## Sr4Pd3Cu (Pmm2, No. 25)
r²SCAN results
palladium 4d occupation number per atom: 9.7
band center ε_4d − EF of occupied Pd states: -2.68 eV
copper 3d occupation number per atom: 9.9
band center ε_3d − EF of occupied Cu states: -2.82 eV

## Ba2YGaTe5 (Cmc21, No. 36)
r2SCAN+rVV10 results
barium 5p occupation number per atom: 6.0
barycentre of the filled part of the Ba 5p band referenced to the valence band edge Ev: -12.96 eV
yttrium 4d occupation number per atom: 1.8
gallium 4s occupation number per atom: 1.2
barycentre of the filled part of the Ga 4s band referenced to the valence band edge Ev: -6.78 eV
gallium 4p occupation number per atom: 1.9

## K4As2O7 (C2/c)
r²SCAN results
potassium 3p occupation number per atom: 6.0
barycentre of the filled part of the K 3p band referenced to the valence band edge Ev: -11.22 eV
arsenic 4s occupation number per atom: 0.5
barycentre of the filled part of the As 4s band referenced to the valence band edge Ev: -7.55 eV
arsenic 4p occupation number per atom: 1.2
barycentre of the filled part of the As 4p band referenced to the valence band edge Ev: -3.82 eV

## C16H16F3NO4 (P-1, No. 2)
r2SCAN+rVV10 results
nitrogen 2p occupation number per atom: 3.1
barycentre of the filled part of the N 2p band referenced to the valence band edge Ev: -5.84 eV
fluorine 2p occupation number per atom: 5.1
barycentre of the filled part of the F 2p band referenced to the valence band edge Ev: -6.98 eV

## Na2AgBiBr6 (R3, No. 146)
r2SCAN+rVV10 results
silver 4d occupation number per atom: 9.9
barycentre of the filled part of the Ag 4d band referenced to the valence band edge Ev: -2.12 eV
bismuth 6s occupation number per atom: 2.0
barycentre of the filled part of the Bi 6s band referenced to the valence band edge Ev: -9.89 eV
bismuth 6p occupation number per atom: 2.0
bromine 4p occupation number per atom: 5.5

## Li2PdSb (F-43m, No. 216)
r²SCAN results
palladium 4d occupation number per atom: 9.5
band center ε_4d − EF of occupied Pd states: -3.04 eV
antimony 5s occupation number per atom: 1.6
band center ε_5s − EF of occupied Sb states: -9.85 eV
antimony 5p occupation number per atom: 4.1
band center ε_5p − EF of occupied Sb states: -3.10 eV

## Ba2Ga3Sn (Fmmm)
r²SCAN results
tin 5s occupation number per atom: 1.4
band center ε_5s − EF of occupied Sn states: -7.42 eV
tin 5p occupation number per atom: 3.3
band center ε_5p − EF of occupied Sn states: -2.10 eV

## VPO4·2H2O (P21/c, No. 14)
r2SCAN+U results
vanadium 3d occupation number per atom: 3.0
barycentre of the filled part of the V 3d band referenced to the valence band edge Ev: -2.31 eV
hydrogen 1s occupation number per atom: 0.4
barycentre of the filled part of the H 1s band referenced to the valence band edge Ev: -8.60 eV
phosphorus 3p occupation number per atom: 1.0
barycentre of the filled part of the P 3p band referenced to the valence band edge Ev: -6.64 eV

## YVPt6 (P4/mmm)
r²SCAN results
yttrium 4d occupation number per atom: 2.2
band center ε_4d − EF of occupied Y states: -3.60 eV
vanadium 3d occupation number per atom: 3.7
band center ε_3d − EF of occupied V states: -2.32 eV
platinum 5d occupation number per atom: 9.0
band center ε_5d − EF of occupied Pt states: -3.50 eV

## Tl3MnIn3Br8 (R-3m)
r2SCAN+U+rVV10 results
thallium 6s occupation number per atom: 1.9
barycentre of the filled part of the Tl 6s band referenced to the valence band edge Ev: -4.32 eV
thallium 6p occupation number per atom: 0.8
manganese 3d occupation number per atom: 5.2
barycentre of the filled part of the Mn 3d band referenced to the valence band edge Ev: -4.04 eV
indium 5s occupation number per atom: 1.9

## C9H21CuIN3 (P-1, No. 2)
r2SCAN+rVV10 results
carbon 2p occupation number per atom: 2.9
barycentre of the filled part of the C 2p band referenced to the valence band edge Ev: -6.38 eV
iodine 5p occupation number per atom: 5.5
barycentre of the filled part of the I 5p band referenced to the valence band edge Ev: -2.77 eV

## Fe2SbAs3 (Pm, No. 6)
r²SCAN results
iron 3d occupation number per atom: 6.9
band center ε_3d − EF of occupied Fe states: -2.05 eV
antimony 5s occupation number per atom: 1.7
band center ε_5s − EF of occupied Sb states: -9.41 eV
antimony 5p occupation number per atom: 3.2
band center ε_5p − EF of occupied Sb states: -3.46 eV

## La4P2TeS (P2/m, No. 10)
r2SCAN+rVV10 results
lanthanum 5d occupation number per atom: 2.0
lanthanum 4f occupation number per atom: 0.2
band center ε_4f − EF of occupied La states: -2.34 eV
phosphorus 3p occupation number per atom: 3.8
band center ε_3p − EF of occupied P states: -2.57 eV
tellurium 5s occupation number per atom: 1.5

## CrAm2TaO6 (C2/m, No. 12)
r2SCAN+U results
tantalum 5d occupation number per atom: 2.5
band center ε_5d − EF of occupied Ta states: -7.07 eV
oxygen 2p occupation number per atom: 4.9
band center ε_2p − EF of occupied O states: -6.03 eV

## PtInSb (F-43m, No. 216)
r²SCAN results
platinum 5d occupation number per atom: 9.0
band center ε_5d − EF of occupied Pt states: -4.07 eV
indium 5s occupation number per atom: 1.2
band center ε_5s − EF of occupied In states: -6.12 eV
indium 5p occupation number per atom: 1.9
antimony 5s occupation number per atom: 1.6

## Rb2GdGaSi4O12 (C2/c, No. 15)
r²SCAN results
oxygen 2p occupation number per atom: 5.1
barycentre of the filled part of the O 2p band referenced to the valence band edge Ev: -2.56 eV

## La4IrPt (C2/m)
r²SCAN results
platinum 5d occupation number per atom: 8.8
band center ε_5d − EF of occupied Pt states: -3.77 eV

## LaPt2Al4 (Pnma, No. 62)
r²SCAN results
aluminum 3p occupation number per atom: 2.1
band center ε_3p − EF of occupied Al states: -3.63 eV

## BaCo4Sn12 (Im-3, No. 204)
r²SCAN results
barium 5p occupation number per atom: 5.9
band center ε_5p − EF of occupied Ba states: -13.43 eV
cobalt 3d occupation number per atom: 8.0
band center ε_3d − EF of occupied Co states: -1.60 eV
tin 5s occupation number per atom: 1.6
band center ε_5s − EF of occupied Sn states: -6.88 eV

## ScNiZn (Cmcm)
r²SCAN results
scandium 3d occupation number per atom: 2.0
band center ε_3d − EF of occupied Sc states: -1.86 eV
nickel 3d occupation number per atom: 8.9
band center ε_3d − EF of occupied Ni states: -1.98 eV
zinc 3d occupation number per atom: 9.9
band center ε_3d − EF of occupied Zn states: -7.42 eV

## C14H15N5S2 (P-1, No. 2)
r2SCAN+rVV10 results
sulfur 3p occupation number per atom: 4.1
barycentre of the filled part of the S 3p band referenced to the valence band edge Ev: -1.97 eV

## K4SrU3O12 (Im-3m, No. 229)
r²SCAN results
oxygen 2p occupation number per atom: 4.7
barycentre of the filled part of the O 2p band referenced to the valence band edge Ev: -1.94 eV

## NaSrPt6B2 (P6/mmm, No. 191)
r²SCAN results
platinum 5d occupation number per atom: 9.0
band center ε_5d − EF of occupied Pt states: -3.60 eV
boron 2p occupation number per atom: 2.5
band center ε_2p − EF of occupied B states: -5.46 eV

## TlPbPuBr6 (P-31c, No. 163)
r2SCAN+U results
plutonium 6d occupation number per atom: 1.8
plutonium 5f occupation number per atom: 5.2
barycentre of the filled part of the Pu 5f band referenced to the valence band edge Ev: -0.61 eV
bromine 4p occupation number per atom: 5.3
barycentre of the filled part of the Br 4p band referenced to the valence band edge Ev: -2.02 eV

## Pb2SnS3 (Imm2, No. 44)
r2SCAN+rVV10 results
sulfur 3p occupation number per atom: 4.6
barycentre of the filled part of the S 3p band referenced to the valence band edge Ev: -3.35 eV

## RaP2 (P21/c, No. 14)
r2SCAN+rVV10 results
phosphorus 3p occupation number per atom: 4.0
barycentre of the filled part of the P 3p band referenced to the valence band edge Ev: -3.29 eV

## LaCoNi2 (R3m, No. 160)
r²SCAN results
lanthanum 5d occupation number per atom: 2.3
band center ε_5d − EF of occupied La states: -2.52 eV
lanthanum 4f occupation number per atom: 0.2
band center ε_4f − EF of occupied La states: -1.87 eV
cobalt 3d occupation number per atom: 7.7
band center ε_3d − EF of occupied Co states: -2.67 eV

## Ti5MnRh4 (P4/mmm, No. 123)
r²SCAN results
titanium 3d occupation number per atom: 2.8
band center ε_3d − EF of occupied Ti states: -2.57 eV
manganese 3d occupation number per atom: 6.0
band center ε_3d − EF of occupied Mn states: -1.73 eV
rhodium 4d occupation number per atom: 8.3
band center ε_4d − EF of occupied Rh states: -3.52 eV

## Nb4SnB3 (P63/mmc, No. 194)
r²SCAN results
niobium 4d occupation number per atom: 4.1
band center ε_4d − EF of occupied Nb states: -2.94 eV
tin 5s occupation number per atom: 1.3
band center ε_5s − EF of occupied Sn states: -7.87 eV
tin 5p occupation number per atom: 2.6
band center ε_5p − EF of occupied Sn states: -3.44 eV

## NiZn2Al6 (P-62m)
r²SCAN results
nickel 3d occupation number per atom: 8.9
band center ε_3d − EF of occupied Ni states: -2.82 eV
zinc 3d occupation number per atom: 9.9
band center ε_3d − EF of occupied Zn states: -8.03 eV
aluminum 3p occupation number per atom: 2.3
band center ε_3p − EF of occupied Al states: -4.31 eV

## ScRh3As2 (C2/m, No. 12)
r²SCAN results
scandium 3d occupation number per atom: 1.8
band center ε_3d − EF of occupied Sc states: -2.42 eV
rhodium 4d occupation number per atom: 8.2
band center ε_4d − EF of occupied Rh states: -2.94 eV
arsenic 4s occupation number per atom: 1.5
band center ε_4s − EF of occupied As states: -12.53 eV

## Rb3In(OH)6 (R-3c, No. 167)
r²SCAN results
oxygen 2p occupation number per atom: 5.1
barycentre of the filled part of the O 2p band referenced to the valence band edge Ev: -1.78 eV
hydrogen 1s occupation number per atom: 0.3
barycentre of the filled part of the H 1s band referenced to the valence band edge Ev: -4.57 eV